Calculated properties

r2SCAN+rVV10 gives PdRhAs in Pnma, no. 62 a ΔHf of -0.5 eV atom⁻¹.